## Hf3RhS6 (R-3), (11-20) surface, film thickness 6.1 Å
PBEsol results
calculated band gap: 0.0 eV

## Ta2Mo3S10, sheet
HISS+SOC results
calculated widest gap near the Fermi level: 1.274 eV
calculated gap between filled and empty levels: 0.000 eV